Calculated properties

* MnNaP (P4/nmm, #129), (100) face, film thickness 5.6 Å: DFT-PBE mean NN distance 2.512 Å, slab thickness d between the centres of the outermost atoms 4.135 Å, minimum distance between any two atoms 2.251 Å
* GaHf (P6̄m2, #187), (112̄0) face, film thickness 7.8 Å: DFT-PBE mean NN distance 2.843 Å, slab thickness d between the centres of the outermost atoms 5.966 Å, minimum distance between any two atoms 2.805 Å
* LaRbO₂ (R3̄m, #166), (112̄0) face, film thickness 5.6 Å: DFT-PBE mean NN distance 2.480 Å, slab thickness d between the centres of the outermost atoms 3.992 Å, minimum distance between any two atoms 2.259 Å
* AlMg (R3̄m, #166), (101̄0) face, film thickness 5.3 Å: DFT-PBE mean NN distance 2.834 Å, slab thickness d between the centres of the outermost atoms 4.513 Å, minimum distance between any two atoms 2.811 Å
* ordered Ga₀.₅Al₀.₅As₀.₅Sb₀.₅ (P3m1, #156), (112̄0) face, film thickness 6.3 Å: DFT-PBE mean NN distance 2.520 Å, slab thickness d between the centres of the outermost atoms 4.904 Å, minimum distance between any two atoms 2.447 Å
* MnCuZn2 (P4/mmm), (110) surface, 7.7 Å film: DFT-PBE mean NN distance 2.585 Å, slab thickness d between the centres of the outermost atoms 5.815 Å, minimum distance between any two atoms 2.550 Å
* HfTi2 (C2/m), (110) surface, 8.8 Å film: DFT-PBE mean NN distance 2.765 Å, slab thickness d between the centres of the outermost atoms 7.425 Å, minimum distance between any two atoms 2.648 Å
* Ag2CuIn (I-4m2), (100) surface, 6.1 Å film: DFT-PBEsol mean NN distance 2.762 Å, slab thickness d between the centres of the outermost atoms 4.385 Å, minimum distance between any two atoms 2.699 Å